Simulation summary

Formula  System  Method  Remark  Result
unmodified AlN (10-10) surface  ordered monolayer of the alcohol C18H38O (R-OH → RO* + H*, R = octadecyl, H* on a surface anion)  optB88-vdW on rev-vdW-DF2 geometries  not checked against measurements; a small difference, which magnifies errors  reaction energy per added molecule (on going from 2.59 to 3.24 per nm², negative if favourable) -5.3 eV; reaction energy per added molecule (on going from 3.24 to 4.32 per nm², negative if favourable) -5.4 eV
α-quartz SiO<sub>2</sub>(0001) with 9.7 geminal silanols per nm², Cl-substituted at 6.3 OH sites per nm²  one impact of a neutral 25 eV Ar atom, θ<sub>i</sub> = 0°, aimed at a spot 0.1 Å from the highest-lying Si atom, trajectory line 1.97 Å from Cl lying 2.7 Å above the top and 1.32 Å from H lying 1.7 Å above the top, T = 0 K, depth counted down from the host's highest atom, negative above it  r2SCAN molecular dynamics  the total energy wasn't well conserved; one trajectory, not a mean  gain in potential energy (at 1.2 fs) -0.01 eV; gain in potential energy (at 7.1 fs) 0.08 eV; gain in potential energy (at 13 fs) 0.51 eV; gain in potential energy (at 19 fs) 1.71 eV; gain in potential energy (at 25.1 fs) 2.62 eV; gain in potential energy (at 31.4 fs) 1.61 eV
Ti_i in amorphous Ta<sub>50</sub>Si<sub>20</sub>N<sub>30</sub>  largest-void insertion with ionic relaxation, mean of the per-site values  PBEsol on r2SCAN geometries  the same calculation in r2SCAN missed its lab check; a learned potential made the glass; an estimate, as the glass settled further at some sites; other atoms move most in some hops; single hops understate the barrier to diffusion  solution energy at the easiest hop's saddle (against bulk Ti) 0.92 eV
V_C near the interface of SiO<sub>2</sub> on polar 4H-SiC surfaces (interface model 3)  depth 5.8 Å in 4H-SiC from interface 2, C-face (000-1) 4H-SiC/SiO<sub>2</sub>, 4-fold Si-coordinated site  HSE  one site in one model; a metastable level; this method missed its lab check  vertical level above valence band of 4H-SiC (charge 0 to -1) 3.33 eV; relaxation energy after the vertical transition (charge 0 to -1) 0.50 eV; vertical level above valence band of 4H-SiC (charge -1 to 0) 2.14 eV; relaxation energy after the vertical transition (charge -1 to 0) 0.69 eV; mass-weighted displacement ΔQ between the charge states (0/-1) 2.2 amu^½ Å
unmodified RuO<sub>2</sub> (110) surface  ordered monolayer of the thiol C18H38S (R-SH → RS* + H*, R = octadecyl, H* on a surface anion), 5.1 molecules/nm², 2 per cell  rev-vdW-DF2  this kind of calculation missed its lab check; r2SCAN+rVV10's magnetism here may be an artefact; without spin, though the layer may be magnetic  monolayer thickness (from the uncoated surface's top atom to the molecules', not counting H) 22.7 Å
dissociation CH<sub>3</sub>* → CH<sub>2</sub>* + H* on the mixed Al/Rh-terminated RhAl(110) surface precovered with 7.9 CH<sub>3</sub> per nm²  A = 1.01 nm²  r2SCAN+rVV10//rev-vdW-DF2  not checked against measurements  reaction energy (each species adsorbed separately) 0.08 eV
amorphous In-Zn-O with In:Zn = 1:5  In atom (bonded to 5 O; 3.57 Å from the defect) at an O vacancy (charge +2; the missing O was bonded to 1 In and 3 Zn; nearest metals Zn at 2.0 Å, Zn at 2.2 Å, Zn at 2.5 Å, In at 2.6 Å and In at 3.3 Å)  HSE06 on r2SCAN geometries  such values missed their lab check, which had only other elements; a learned potential made the glass  quadrupole coupling C_Q of ¹¹⁵In -239 MHz
Sc-substituted Pd(111) (one host atom replaced in the top layer)  -  RPBE on rescaled rev-vdW-DF2 geometries  the same calculation in rev-vdW-DF2 missed its lab check on pure metals  substitution energy (Sc taken from solid Sc, Pd returned to solid Pd) -3.28 eV; segregation energy (from the like site 4.5 Å deep, negative if this site is favored) 0.37 eV